DFT results

We ran vdW-DF2 on HNEt2 adsorbed on bare Ru(0001) (molecularly adsorbed at 0.99 per nm²) and found that its shortest bond length between an N atom of the adsorbate and an Ru atom of the surface is 2.39 Å.